{"compound": "CH3-capped (101) facet of SiO2 in the α-cristobalite phase with 4.9 Si–CH3 bonds per nm²", "system": "F atom (in C4F6; bonded to C; F-C 1.37 Å; one of 3 alike) of reacted hexafluorobutadiene (turned into C5H3F6 (with CH3 from the slab, on Si)), surface concentration Γ = 0.61 nm⁻²", "method": "r2SCAN+rVV10", "remark": "other products may be lower", "height h above the top non-H atom of the adsorbate-free slab [Å]": 1.7}
{"compound": "bare C54-TiSi2(001)", "system": "F atom (in F3S; bonded to S; F-S 1.73 Å) of reacted SF6 (split into F3S (on Si) and 3 × F (on Ti)), coverage 0.64 per nm²", "method": "r2SCAN+rVV10", "remark": "the thin slab distorts; the surface is metastable, as it has a lower form; other products may be lower", "height h above the top non-H atom of the adsorbate-free slab [Å]": 4.4}
{"compound": "amorphous Al2O3 with 7.2 F per nm²", "system": "Cl atom (in Cl3Hf; bonded to Hf; Cl-Hf 2.32 Å; one of 2 alike) of reacted HfCl4 (split into Cl3Hf (on F and O) and Cl (on Al)), coverage 0.90 per nm²", "method": "r2SCAN+rVV10", "remark": "one small patch, and a learned potential made the glass; the surface is metastable, as it has a lower form; other products may be lower", "height h above the top non-H atom of the adsorbate-free slab [Å]": 2.1}
{"compound": "bare Mo(110)", "system": "F atom (bonded to Mo, and to Mo of the surface; F-Mo 2.14 Å, F-surface Mo 2.03 Å; one of 2 alike) of intact adsorbed MoF6, coverage 0.89 per nm²", "method": "r2SCAN+rVV10", "remark": "at best metastable, as a reacted form is lower", "height h above the top non-H atom of the adsorbate-free slab [Å]": 2.1}
{"compound": "bare TiN(100)", "system": "O atom (bonded to C, and to Ti of the surface; O-C 1.18 Å, O-surface Ti 2.25 Å; one of 2 alike) of intact adsorbed tricarbonyl(1,3-cyclohexadiene)ruthenium, coverage 0.86 per nm²", "method": "r2SCAN+rVV10", "height h above the top non-H atom of the adsorbate-free slab [Å]": 2.1}
{"compound": "bare (-111) surface of monoclinic HfO2", "system": "Hf atom (in C9H17HfN2; bonded to 2 N and 5 C, and to 3 O of the surface) of the adsorbed product of the step HfCp(NMe2)3 → Hf(C5H5)(NMe2)2* + NMe2*, surface concentration Γ = 0.76 nm⁻²", "method": "r2SCAN+rVV10", "remark": "the product may have lower forms", "height h above the top non-H atom of the adsorbate-free slab [Å]": 1.2}
{"compound": "p(2×2) asymmetric-dimer reconstruction of clean Si(100)", "system": "F atom (bonded to Si of the surface; F-surface Si 1.58 Å; one of 2 alike) of reacted NF3 (split into N (on Si) and 3 × F (on Si)), surface concentration Γ = 0.85 nm⁻²", "method": "r2SCAN+rVV10", "remark": "other products may be lower", "height h above the top non-H atom of the adsorbate-free slab [Å]": 1.4}
{"compound": "clean Ru(0001)", "system": "C atom (bonded to O and 2 C, and to Ru of the surface; C-O 1.39 Å, C-C 1.47 to 1.52 Å, C-surface Ru 2.19 Å) of intact adsorbed hexafluoroacetylacetone (enol), surface concentration Γ = 0.99 nm⁻²", "method": "r2SCAN+rVV10", "height h above the top non-H atom of the adsorbate-free slab [Å]": 2.0}
{"compound": "clean Ir(111)", "system": "N atom (bonded to 2 C and Ta; N-C 1.45 Å, N-Ta 2.08 Å) of intact adsorbed Ta(NMe2)5, surface concentration Γ = 0.98 nm⁻²", "method": "r2SCAN+rVV10", "remark": "partly dissociated, with a bond stretched by over 18%", "height h above the top non-H atom of the adsorbate-free slab [Å]": 4.5}
{"compound": "β-Si3N4(0001) with 6.0 NH2 and 6.0 NH per nm²", "system": "C atom (bonded to 3 F and C; C-F 1.34 to 1.35 Å, C-C 1.53 Å) of intact adsorbed hexafluoroacetylacetone (enol), coverage 0.67 per nm²", "method": "r2SCAN+rVV10", "remark": "at best metastable, as a reacted form is lower", "height h above the top non-H atom of the adsorbate-free slab [Å]": 3.0}
{"compound": "bare Co(0001)", "system": "F atom (in F5Mo; bonded to Mo, and to Co of the surface; F-Mo 1.94 Å, F-surface Co 2.10 Å; one of 2 alike) of reacted MoF6 (split into F5Mo (on Co) and F (on Co)), coverage 1.19 per nm²", "method": "r2SCAN+rVV10", "remark": "other products may be lower", "height h above the top non-H atom of the adsorbate-free slab [Å]": 2.2}
{"compound": "clean NiAl(110)", "system": "O atom (bonded to C; O-C 1.16 Å; one of 2 alike) of intact adsorbed Ni(CO)4, surface concentration Γ = 1.08 nm⁻²", "method": "r2SCAN+rVV10", "remark": "partly dissociated, with a bond stretched by over 18%; at best metastable, as a reacted form is lower", "height h above the top non-H atom of the adsorbate-free slab [Å]": 2.7}
{"compound": "bare NiSi (010) substrate (Pnma axes, b < a, c)", "system": "F atom (bonded to W; F-W 1.87 Å) of intact adsorbed WF6, surface concentration Γ = 0.89 nm⁻²", "method": "r2SCAN+rVV10", "remark": "the thin slab distorts; the surface is metastable, as it has a lower form; partly dissociated, with a bond stretched by over 18%; at best metastable, as a reacted form is lower", "height h above the top non-H atom of the adsorbate-free slab [Å]": 3.8}
{"compound": "clean RuAl(110)", "system": "N atom (in C8H24N4Ta; bonded to 2 C and Ta; N-C 1.45 to 1.46 Å, N-Ta 2.01 Å) of reacted Ta(NMe2)5 (split into C8H24N4Ta (on Al and Ru), C2H5N (on Al and Ru) and H (on Ru)), surface concentration Γ = 1.00 nm⁻²", "method": "r2SCAN+rVV10", "remark": "other products may be lower", "height h above the top non-H atom of the adsorbate-free slab [Å]": 3.3}
{"compound": "clean W(110)", "system": "C atom (in C5MoO5; bonded to O and Mo, and to 3 W of the surface; C-O 1.39 Å, C-Mo 2.22 Å, C-surface W 2.12 to 2.23 Å) of the adsorbed product of the step Mo(CO)6 → Mo(CO)5* + CO*, surface concentration Γ = 0.88 nm⁻²", "method": "r2SCAN+rVV10", "remark": "the product may have lower forms", "height h above the top non-H atom of the adsorbate-free slab [Å]": 1.3}